Calculated properties

According to rev-vdW-DF2, the dissociation of adsorbed HCOOH to adsorbed HCOO and H on Ir(111) with 1.9 preadsorbed acetylacetonate ligands per nm² (1.61 nm² cell, acac: acetylacetonate) has a O-H distance in the transition state (breaking bond) of 1.44 Å, a magnitude of the transition state's imaginary frequency (rigid slab) of 323 cm-1, a net Bader charge on the adsorbate in the transition state of -0.32 e and a zero-point correction to the forward barrier of -0.16 eV.